Calculated properties

| compound | symmetry | case | functional | remark | result |
|---|---|---|---|---|---|
| one Ru atom on free-standing monolayer h-BN with a single N vacancy | - | - | rev-vdW-DF2 on r2SCAN+rVV10 geometries | not checked against measurements; leaving the opening costs more | out-of-plane diffusion barrier across the sheet from the top side, from the landing site 3.90 eV; E$_{b}$(bottom→top) through the sheet, referenced to the landing site 3.90 eV |
| Zr$_{2}$InC MAX phase | - | r2SCAN structure | GGA-PBEsol | - | ρλ along the a axis at constant λ 16.2 ×10⁻¹⁶ Ω m²; (ρ₀λ)_c, constant mean free path 72.6 ×10⁻¹⁶ Ω m²; product of bulk resistivity and electron mean free path ρ$_{0λ}$ (constant λ, conductivity averaged over directions) 21.8 ×10⁻¹⁶ Ω m² |
| gas-phase reaction Si(iBu)Cl3 → SiCl3 + iBu | - | - | ωB97M-V//PBE0-D3(BJ) | - | bond dissociation enthalpy at 298 K 387.5 kJ/mol; ΔG$_{rxn}$ at 298 K and 1 bar 329 kJ/mol; ΔG$_{rxn}$ at 500 K and 1 bar 288 kJ/mol; ΔG$_{rxn}$ at 700 K and 1 bar 247 kJ/mol |
| periodic (001) heterostructure of rutile-structured TiO$_{2}$ and GeO$_{2}$ | - | 1 and 1 cation planes in turn, stress-free, space group Cmmm | GGA-PBEsol | not checked against measurements | ω$_{min}$ of the optical phonons at Γ (12-atom cell, nonanalytic term excluded) 96 1/cm; frequency of the highest zone-center optical mode (12 atoms per cell, no LO/TO splitting) 798 1/cm |
| amorphous form of InGaZnO$_{4}$ | - | O atom (bonded to 1 In and 3 Zn; 3.09 Å from the defect) at an O vacancy holding two H (charge +2; as one H on metal and a hydroxyl; the missing O was bonded to 2 In and 1 Zn; nearest metals In at 2.0 Å, In at 2.3 Å, Zn at 2.7 Å, Ga at 3.4 Å and Ga at 3.6 Å) | LAK on r2SCAN geometries | such values missed their lab check; a learned potential made the glass; the structure isn't a minimum in HSE06 | ¹⁷O C_Q -0.86 MHz |
| gaseous Si(OSiH3)⁺ | - | singlet, cation of: (siloxo)silicon | ωB97X-D3(BJ) | - | q$_{Hirshfeld}$(central Si) 0.87 e; Hirshfeld charge on the siloxo ligand 0.13 e |
| gaseous ZnHBr | - | name: bromohydridozinc | binary-encounter-Bethe (BEB) theory on Hartree-Fock orbitals with an ωB97M-V threshold | not checked against measurements | total electron-impact ionization cross section at the peak 7.46 Å²; incident electron energy at maximum ionization cross section 65 eV |
| amorphous In-Ga oxide (In:Ga = 1:1) | - | In atom (bonded to 6 O at 2.10 to 2.36 Å) (the higher in coupling of 2 such), defect-free, quenched sample 3 | LAK on r2SCAN geometries | such values missed their lab check, which had only other elements; a learned potential made the glass | ¹¹⁵In quadrupolar coupling constant C_Q 158 MHz |
| V_O+H complex in a-InGaO with In:Ga = 2:1 | - | mean over sites | DD-PBE0 | a learned potential made the glass; not checked against measurements; leaves out sites that trap nothing, so probably too deep for the whole film; some of its traps are shallow in r2SCAN, and may ionise in a larger cell | charge-state transition level (+/−) under the CBM -0.73 eV; thermodynamic transition level ε(+1/-1) measured downwards from the CBM, after any downhill hop in each charge state -0.84 eV |
| S at the coincidence interface of Cu(111) with Si-terminated 3C-SiC(111) | - | one solute atom per 0.72 nm², matched at 13:9 surface cells, rotated by 13.9°, SiC strained by -1.4% and -1.4% | r²SCAN | not checked against measurements; an idealized interface, with no sites tried inside the SiC | E$_{seg}$,min (from a bulk Cu substitutional site, negative if bound) -1.38 eV |
| shorted FeCAP made of (001)-oriented Pca21 Hf$_{0.5}$Zr$_{0.5}$O$_{2}$ and Rh(110) electrodes | - | 8 cation planes thick, ordered alloy, fcc Rh strained to fit the film, abrupt single-domain model, polarization counted from cubic fluorite | PBEsol with a finer k-mesh on r2SCAN+rVV10 geometries | the same calculation in HSE06 missed its lab check | Schottky barrier for electrons Φ$_{Bn}$ (P away from the contact) 2.05 eV; electron injection barrier at the electrode to which the polarization points 2.16 eV; Φ$_{p}$ (P pointing away from the interface) 1.98 eV; Φ$_{p}$ (P pointing toward the interface) 1.87 eV |
| CaNi4B | P6/mmm | r2SCAN structure | r2SCAN + Boltzmann transport with a constant relaxation time | this method missed its lab check on Hall coefficients for a constant mean free path | ordinary R$_{H}$ (B ∥ a, B → 0, 295 K) -3.71 ×10⁻¹⁰ m³/C; low-field ordinary Hall coefficient R$_{H}$ at 295 K for B ∥ c 0.918 ×10⁻¹⁰ m³/C; 295 K ordinary Hall coeff. (low field, avg. over directions, − for electrons, + for holes) -2.17 ×10⁻¹⁰ m³/C |
| SiH3N(CH3)2 adsorbed on Mo(321) | - | - | rev-vdW-DF2 | some starts fell apart, so it may be short-lived | d$_{min}$(N–Mo), adsorbate N to surface Mo 2.33 angstrom; d$_{min}$(Si–Mo), adsorbate Si to surface Mo 2.48 angstrom; d$_{min}$(H–Mo), adsorbate H to surface Mo 1.84 angstrom; C-N bond length of the adsorbed species 1.48 angstrom; N-Si bond length of the adsorbed species 1.90 angstrom; longest silicon-hydrogen bond length in the adsorbate 1.77 angstrom |
| gas-phase reaction Ru(dmbd)(CO)3 → Ru(dmbd)(CO)2 + CO | - | dmbd: 2,3-dimethylbutadiene | ωB97M(2)//PBE0-D3(BJ) | the same calculation in ωB97M-V missed its lab check | molar reaction enthalpy at 298 K 178.1 kJ/mol |
| P-4m2 phase of Si$_{3}$Ge with 1.5×10²¹ phosphorus atoms per cubic centimeter filling 4.17% of the silicon lattice positions | - | ordered alloy, periodic array of neutral dopants, site beside 4 Si, at the undoped r2SCAN lattice, a competing form, moved to the site beside 2 Si and 2 Ge, site symmetry mm2 | r²SCAN | not checked against measurements | excess energy over the preferred structure with the dopant on a site of -42m symmetry 0.010 eV; mean NN distance d$_{NN}$ of P 2.381 angstrom; min. NN distance of P 2.342 angstrom; longest P nearest-neighbor bond length 2.421 angstrom; magnitude of the P off-centring from the lattice site 0.01 angstrom |
| Si$_{3}$N$_{4}$ | - | PKA on the Si sublattice, β-Si3N4 structure, bonded to 4 N, 182-atom cell at 0 K, kicked along [-0.23 -0.31 0.54 1], 41° from pointing at a bonded neighbour, on a line that passes 0.8 Å from the N atom 3.8 Å ahead, one trajectory after a recoil of 56.3 eV | r2SCAN molecular dynamics | - | PKA displacement at t = 3.44 fs 0.66 angstrom; PKA displacement at t = 5.21 fs 0.97 angstrom; PKA displacement at t = 7.74 fs 1.40 angstrom; PKA displacement at t = 11.11 fs 1.92 angstrom; PKA displacement at t = 16.32 fs 2.60 angstrom; PKA displacement at t = 25.23 fs 3.08 angstrom |
| Ge-doped ZrO$_{2}$ in the polar Pca2₁ phase, 12.5% of cation sites, with the dopants aggregated on neighbouring sites | - | stress-free, Zr28Ge4O64 cell, uniform polarization reversal with oxygen crossing the cation planes, through Pbcm | GGA-PBEsol | not checked against measurements | energy barrier for polarization reversal 166.4 meV per formula unit; energy of the switched state relative to the initial state, with the dopant sites unchanged -0.1 meV per formula unit; P$_{s}$ = ΔP/2 along the c axis 82.8 μC/cm² |
| hydroxylated monoclinic HfO2(001), with 7.6 bridging OH per nm² | - | etch step *Hf + *OH + HF(g) → *Hf-F + H2O(g) (HF turning OH into H2O), 1.06 nm² cell | HSE06-D3(BJ)//r2SCAN+rVV10 | not checked against measurements; a better way to the gas may need less | E$_{des}$(product) 0.60 eV |
| adsorbed HI on clean RuAl(110) | - | coverage 1.00 per nm², intact | rev-vdW-DF2 | the same calculation in r2SCAN+rVV10 missed its lab check; at best metastable, as a reacted form is lower in r2SCAN+rVV10 | E$_{ads}$ (negative for stable adsorption) -0.81 eV |
| gas-phase reaction HF + Si(NH2)(OSiH3)3 → NH3 + SiF(OSiH3)3 | - | second reactant: a molecular model of an amino group on oxide; surface modeled: silicon oxynitride | ωB97M-V//ωB97X-D3(BJ) | - | Eckart transmission coefficient for the highest-energy transition state at 100 °C 1; Eckart transmission coefficient for the highest-energy transition state at 200 °C 1; Eckart transmission coefficient for the highest-energy transition state at 300 °C 1; Eckart transmission coefficient for the highest-energy transition state at 400 °C 1 |
| F2 adsorbed on Ge(100)-(2×1), with one Cl on each dimer atom | - | coverage 0.78 per nm², intact | HSE06-D3//r2SCAN+rVV10 | not checked against measurements; at best metastable, as a reacted form is lower in r2SCAN+rVV10 | E$_{ads}$ (negative for stable adsorption) -0.03 eV |
| bare Ru(0001) | - | C atom (in C14H17Ru; bonded to H, 2 C and Ru; one of 5 alike) of the adsorbed product of the step Ru(EtCp)2 → C14H17Ru* + H* (Ru(EtCp)2 dissociates at a C-H bond of an ethyl's CH3), coverage 0.99 per nm² | r2SCAN ΔSCF on r2SCAN+rVV10 geometries | not checked against measurements; the product may have lower forms | initial-state part of the C 1s shift (relative to C bonded to H, 2 C and Ru in gaseous Ru(EtCp)2, 1.43, 1.43 and 2.18 Å from its heavy neighbours, after adding the adsorbate-free surface's work function) 2.25 eV |
| amorphous SiO2 with 4.1 F per nm² | - | etch step (*O)2SiF2 + H2O(g) → (*O)SiF2(OH) + *OH (H2O breaking the Si-O back bond), at the Si that starts bonded to F at 1.56, F at 1.58, O at 1.60 and O at 1.61 Å, whose 1.61 Å bond breaks, 1.45 nm² cell | HSE06-D3(BJ)//r2SCAN+rVV10 with a ωB97M-V cluster correction | r2SCAN+rVV10 missed its lab check on barriers; one patch of a glass that a learned potential made; one site of one small amorphous model; the surface is metastable, as it has a lower form | forward barrier from the adsorbed state 1.23 eV; transition-state energy minus the sum of the isolated reactant energies 0.93 eV; backward barrier 0.98 eV; overall E$_{a}$ (max. rise from any state to a later state) 1.23 eV |
| unsupported (111) nanosheet comprising 5 cationic layers of orthorhombic Pca21-ZrO$_{2}$ | - | polar axis c, with 1 × (O²⁻ added on the positive face and O²⁻ taken off on the negative face) per 46 Å² cell | LDA on r2SCAN+rVV10 geometries | not checked against measurements | E$_{rel}$ of the parent crystal (reference: bulk monoclinic P21/c) 40.1 meV per cation; E$_{vac}$(P+ face) − E$_{vac}$(P− face) 0.17 eV |